First-principles data

TiCl2(OH)2⁺ → TiCl(OH)2⁺ + Cl (gas phase) was studied in ωB97M-V//ωB97X-D3(BJ) (remark: not checked against measurements), where its dissociation energy at 0 K equals 1.42 eV.